Computed values

D022 VPd3 in I4/mmm, +3% shear strain between [100] and [001] by PBEsol+DMFT => largest screened d-shell local moment in the paramagnetic phase 1.075 μB, largest instantaneous d-shell moment m_inst 2.212 μB, quasiparticle mass renormalisation 1.838
tetragonal MnZnS2 (manganese zinc sulfide) in P-4m2, on the lattice of MnZnSe2 by PBEsol+DMFT => largest screened d-shell local moment in the paramagnetic phase 4.731 μB, largest instantaneous d-shell moment m_inst 4.759 μB
CuBi2CrO6 in C2/m by PBEsol+DMFT => largest screened d-shell local moment in the paramagnetic phase 2.069 μB, largest instantaneous d-shell moment m_inst 2.445 μB
rhombohedral Hf2NbN2 (hafnium niobium nitride) in R3m by PBEsol+DMFT => largest screened d-shell local moment in the paramagnetic phase 0.085 μB, largest instantaneous d-shell moment m_inst 1.585 μB, quasiparticle mass renormalisation 1.014
Hf2PdPt3Au2 in C222 by PBEsol+DMFT => largest screened d-shell local moment in the paramagnetic phase 0.012 μB, largest instantaneous d-shell moment m_inst 0.755 μB, quasiparticle mass renormalisation 1.002
orthorhombic SrCu3O4 (strontium copper oxide) in Cmmm by PBEsol+DMFT => largest screened d-shell local moment in the paramagnetic phase 0.471 μB, largest instantaneous d-shell moment m_inst 0.910 μB, quasiparticle mass renormalisation 3.434
orthorhombic intermetallic CoAl3 in Cmcm by PBEsol+DMFT => largest screened d-shell local moment in the paramagnetic phase 0.105 μB, largest instantaneous d-shell moment m_inst 1.349 μB, quasiparticle mass renormalisation 1.217
trigonal intermetallic Mo2Fe in P-3m1, at 2.5 GPa by PBEsol+DMFT => largest screened d-shell local moment in the paramagnetic phase 1.726 μB, largest instantaneous d-shell moment m_inst 2.277 μB
Cu3Au-type CrPt3, +1.5% biaxial strain in the (001) plane, other dimensions held by PBEsol+DMFT => largest screened d-shell local moment in the paramagnetic phase 3.680 μB, largest instantaneous d-shell moment m_inst 3.891 μB
trigonal Co2InGe2 (cobalt indium germanide) in P-3m1 by PBEsol+DMFT => largest screened d-shell local moment in the paramagnetic phase 0.112 μB, largest instantaneous d-shell moment m_inst 1.358 μB, quasiparticle mass renormalisation 1.356
Cr3N2 in R-3m, -0.8% uniaxial strain along [1-100] by PBEsol+DMFT => largest screened d-shell local moment in the paramagnetic phase 0.291 μB, largest instantaneous d-shell moment m_inst 1.955 μB, quasiparticle mass renormalisation 1.391
trigonal SnVS3Se in P3m1, on the lattice of SnTaS3Se by PBEsol+DMFT => largest screened d-shell local moment in the paramagnetic phase 1.100 μB, largest instantaneous d-shell moment m_inst 1.975 μB, quasiparticle mass renormalisation 2.017
NbMo2Se2Te4 in P3m1, -3% biaxial strain in the (0001) plane by PBEsol+DMFT => largest screened d-shell local moment in the paramagnetic phase 0.254 μB, largest instantaneous d-shell moment m_inst 1.768 μB, quasiparticle mass renormalisation 1.139
Ba2CrTeO6 in Fm-3m by PBEsol+DMFT => largest screened d-shell local moment in the paramagnetic phase 3.308 μB, largest instantaneous d-shell moment m_inst 3.458 μB
hexagonal intermetallic Sc3RuAl3Sn2 in P-62m by PBEsol+DMFT => largest screened d-shell local moment in the paramagnetic phase 0.000 μB, largest instantaneous d-shell moment m_inst 1.420 μB, quasiparticle mass renormalisation 1.012
tetragonal intermetallic VTa in P4/nmm by PBEsol+DMFT => largest screened d-shell local moment in the paramagnetic phase 0.404 μB, largest instantaneous d-shell moment m_inst 1.913 μB, quasiparticle mass renormalisation 1.258